DFT results

r²SCAN+rVV10 gives Rb2NaGaAs2 in Ibam a Bader volume averaged over Rb sites of 30.7 Å^3, a Bader volume averaged over Na sites of 9.9 Å^3, a Bader volume averaged over Ga sites of 16.8 Å^3 and a Bader volume averaged over As sites of 41.9 Å^3.
r²SCAN+U gives CaCo3O14P4 in #14 a Bader volume averaged over Ca sites of 12.7 Å^3, a Bader volume averaged over Co sites of 9.3 Å^3, a Bader volume averaged over P sites of 2.8 Å^3 and a Bader volume averaged over O sites of 14.0 Å^3.
r2SCAN predicts that TbAs in Fm-3m has a Bader volume averaged over Tb sites of 17.3 Å^3 and a Bader volume averaged over As sites of 32.3 Å^3.
r2SCAN predicts that Cr2TiSe4 in Cm has a Bader volume averaged over Cr sites of 11.4 Å^3, a Bader volume averaged over Ti sites of 10.3 Å^3 and a Bader volume averaged over Se sites of 27.2 Å^3.
r2SCAN predicts that HPoY in #187 has a Bader volume averaged over Y sites of 15.6 Å^3, a Bader volume averaged over H sites of 9.2 Å^3 and a Bader volume averaged over Po sites of 37.8 Å^3.
r2SCAN predicts that the Ca-Pd-In compound Ca2Pd3In5 in #36 has a Bader volume averaged over Ca sites of 14.2 Å^3, a Bader volume averaged over Pd sites of 24.6 Å^3 and a Bader volume averaged over In sites of 23.6 Å^3.
r2SCAN predicts that zirconium rhodium germanide (ZrRhGe) in #62 has a Bader volume averaged over Zr sites of 14.1 Å^3, a Bader volume averaged over Rh sites of 18.9 Å^3 and a Bader volume averaged over Ge sites of 17.2 Å^3.
r2SCAN predicts that francium bismuth fluoride (Fr3BiF6) in #14 has a Bader volume averaged over Fr sites of 42.3 Å^3, a Bader volume averaged over Bi sites of 17.7 Å^3 and a Bader volume averaged over F sites of 19.0 Å^3.